Calculated properties

PBEsol predicts that a single Cu adatom on Cu(100) with 25% of the surface-layer atoms replaced by Sb (remark: the same calculation in r2SCAN+rVV10 missed its lab check on metal adatoms; the adatom is metastable, as it's lower once it enters or rearranges the surface; the added element's arrangement is assumed) has an energy of adsorption from the free atom (negative for stable adsorption) of -2.899 eV. r2SCAN+rVV10 predicts that a single Ru adatom on Pd(1 ML, pseudomorphic)/Mo(110) (remark: this method missed its lab check on metal adatoms; the added element's arrangement is assumed) has an energy of adsorption from the free atom (negative for stable adsorption) of -3.585 eV. PBEsol predicts that a single Cu adatom on Ag(1 ML, pseudomorphic)/W(110) (remark: the same calculation in r2SCAN+rVV10 missed its lab check on metal adatoms; the clean slab's structure differs between functionals; the added element's arrangement is assumed) has an energy of adsorption from the free atom (negative for stable adsorption) of -3.074 eV. r2SCAN+rVV10 predicts that a single Mo adatom on Cu(1 ML, pseudomorphic)/Ru(0001) (remark: this method missed its lab check on metal adatoms; the adatom is metastable, as it's lower once it enters or rearranges the surface; it's partly embedded in the top layer; the added element's arrangement is assumed) has an energy of adsorption from the free atom (negative for stable adsorption) of -3.163 eV.